formula; case; method; remark; mean optical permittivity
monoclinic P21/c Hf₀.₅Zr₀.₅O₂ co-doped with Al (12.5%) and W (6.25%) on the cation sublattice; stress-free, one quasi-random Hf13Zr13Al4W2O64 cell; r²SCAN+rVV10; not checked against measurements; 4.68